DFT results

- LaF3(0001) surface, ligand transfer F* + CF3COOH → CF3COO* + HF, which hands CF3COO to a top La atom (originally bonded to 9 F), 1.33 nm² surface cell: r2SCAN+rVV10 equilibrium length of the newly formed O-La bond in the optimized product structure 2.58 Å